With DFT-PBE, we obtain for L10 PtZn ((001) in-plane biaxial strain of -1%) a softest optical mode frequency at q = 0 (negative if unstable) of 145.2 cm⁻¹.